Calculated properties

Task: estimate the PBEsol result for tetragonal Cs1 F3 Li1 Na1 (I4mm).
Answer: volume per atom 15 Å³ per atom

Task: estimate the SG4 result for monoclinic Mo3 Nb1 Ta1 W1 (Pm).
Answer: density of states N(E) averaged over approximately E_F ± 0.2 eV 0.493 states/eV per atom

Q: What does HSE06 give for orthorhombic N2 Nb1 V1 (Pmm2) (SL with (m, n) = (1, 1))?
A: The volume per atom is 10 Å³ per atom.

Q: What does PBEsol give for HfNb5 (C2/m)?
A: The minimum optical phonon frequency ω_min at the Γ point (imaginary modes negative) is 95.31 cm^-1.

Task: estimate the PET-OMAD-S (machine-learned potential) result for cubic Ag4 Sc3 Y1 (Im-3m).
Answer: volume per atom 20 Å³ per atom

Task: estimate the PET-OMat-S (machine-learned potential) result for tetragonal Ge1 Ir1 Ni1 Ti1 (I-4m2).
Answer: volume per atom 14 Å³ per atom

Q: What does HSE06 give for monoclinic Al2 In1 N4 Sc1 (C2/m)?
A: The bulk modulus B is 235 GPa.

Task: estimate the rev-vdW-DF2 result for orthorhombic As3 B5 N2 (Imm2) (remark: doubtful: the gap is so narrow that the bands may be crossed or inverted).
Answer: calculated energy band gap 0.1 eV